When SrCaBi4O8 (space group Cm) is calculated with HSE06+D3(BJ), the volume is 16.7 Å³/atom. When TiAu4 (space group I4/m, no. 87) (+2.4% biaxial strain parallel to (110), zero out-of-plane strain) is calculated with r²SCAN+D3(BJ)-ATM (remark: doubtful: the average over energy may be far from the value at the Fermi level itself, and can even change the other way), the density of electronic states g(E) within roughly 0.2 eV on either side of the Fermi level is 0.661 states/eV per atom. We ran HSE06 on Cd4LaY (space group F-43m, no. 216) (keeping the Mg4LaY lattice) (remark: without LO-TO splitting) and found that its highest phonon wavenumber at q = 0 (without LO–TO splitting) is 148 1/cm. We ran GW (G0W0@r²SCAN) on NaAg2ScCl6 (space group R3) and found that its computed smallest direct gap is 5.219 eV.